Crystal & Space group & Case & Theory & Result \\
\hline
scandium titanium sulfide (Sc$_{2}$TiS$_{5}$) & C2/m & - & rev-vdW-DF2 & magnetization M 0.00 μ_B/atom \\
In3AlO6 & R-3 & carriers: electrons & a thermal average over PBEsol's bands (fitted to HSE06's) & electron conductivity mass m*$_{c}$ from the HSE06 band structure 0.268 m_0 \\
indium sulfide (In$_{3}$S$_{4}$) & R$\bar{3}$m & - & DFT (r2SCAN) & density ρ 4.88 g/cm3; ΔE vs. competing phases 57 meV atom⁻¹; cohesive energy E$_{c}$ 3.40 eV/atom; D(E$_{F}$) 0.14 per eV per atom \\
IrAl$_{2}$ intermetallic & Fm$\bar{3}$m & - & rev-vdW-DF2 & heat of formation -0.72 eV/atom \\